Simulation summary

PbRb4P2S8 (Ibam) by r2SCAN+rVV10 → main component Vzz of the EFG tensor at Pb -8.43 ×10²¹ V/m², electric field gradient asymmetry η at the lead nucleus 0.70, main component Vzz of the EFG tensor at P 1.15 ×10²¹ V/m², electric field gradient asymmetry η at the phosphorus nucleus 0.31
LiCs3Br4 (Pnma) by r2SCAN+rVV10 → main component Vzz of the EFG tensor at Li 0.059 ×10²¹ V/m², electric field gradient asymmetry η at the lithium nucleus 0.90, magnitude of e²qQ/h at the Li site 0.057 MHz, highest ν_NQR(Li) 0.032 MHz
InMg5Y4 (C2/m) by r²SCAN → main component Vzz of the EFG tensor at In 10.3 ×10²¹ V/m², electric field gradient asymmetry η at the indium nucleus 0.27, magnitude of e²qQ/h at the In site 192 MHz, highest ν_NQR(In) 31.8 MHz
C4H2KN3O (P21/c) by r2SCAN+rVV10 → main component Vzz of the EFG tensor at K 1.19 ×10²¹ V/m², electric field gradient asymmetry η at the potassium nucleus 0.63, magnitude of e²qQ/h at the K site 1.73 MHz, highest ν_NQR(K) 0.921 MHz, main component Vzz of the EFG tensor at O -12.8 ×10²¹ V/m², electric field gradient asymmetry η at the oxygen nucleus 0.83
GaIrMg (I4mm) by r²SCAN → main component Vzz of the EFG tensor at Mg -0.36 ×10²¹ V/m², electric field gradient asymmetry η at the magnesium nucleus 0.00, magnitude of e²qQ/h at the Mg site 1.74 MHz, highest ν_NQR(Mg) 0.523 MHz, main component Vzz of the EFG tensor at Ga -1.66 ×10²¹ V/m², electric field gradient asymmetry η at the gallium nucleus 0.00
LiAg2AsO4 (I-4) by r²SCAN → main component Vzz of the EFG tensor at Li -0.036 ×10²¹ V/m², electric field gradient asymmetry η at the lithium nucleus 0.00, magnitude of e²qQ/h at the Li site 0.035 MHz, highest ν_NQR(Li) 0.017 MHz, main component Vzz of the EFG tensor at As 0.26 ×10²¹ V/m², electric field gradient asymmetry η at the arsenic nucleus 0.00
GeN2H4F2 (C2/m) by r2SCAN+rVV10 → main component Vzz of the EFG tensor at Ge 9.53 ×10²¹ V/m², electric field gradient asymmetry η at the germanium nucleus 0.02, magnitude of e²qQ/h at the Ge site 45.2 MHz, highest ν_NQR(Ge) 7.53 MHz, main component Vzz of the EFG tensor at N -2.49 ×10²¹ V/m², electric field gradient asymmetry η at the nitrogen nucleus 0.95
Y2LaS4 (Cmcm) by r²SCAN → main component Vzz of the EFG tensor at La 13.4 ×10²¹ V/m², electric field gradient asymmetry η at the lanthanum nucleus 0.89, magnitude of e²qQ/h at the La site 66.8 MHz, highest ν_NQR(La) 13.1 MHz, main component Vzz of the EFG tensor at Y -0.84 ×10²¹ V/m², electric field gradient asymmetry η at the yttrium nucleus 0.13